Compound & Symmetry & Theory & Enthalpy of formation [eV per atom] & lab value \\
\hline
chalcopyrite lithium aluminum ditelluride & - & r2SCAN meta-GGA & -0.86 & - \\
AgF (argentous fluoride) & Cmcm & rev-vdW-DF2 & -0.98 & AgF (Fm-3m): formation enthalpy = -204.6 kJ/mol (298 K) \\
Sc₂NiRu & Fm3̄m & r2SCAN meta-GGA & -0.58 & - \\
Na₂Pb₂TeSe₂ & R3̄m & r2SCAN+rVV10 & -0.84 & - \\
HfZnP₂ & P3m1 & HSE06 hybrid DFT & -0.74 & - \\
Pd₄ZnIn₃ & P4/mmm & r2SCAN meta-GGA & -0.55 & - \\
CsBa2Sr2Ca2H5S4 & I4/mmm & r2SCAN meta-GGA & -1.48 & - \\
Li₄CaAs₂ & R3̄m & r2SCAN+rVV10 & -0.99 & - \\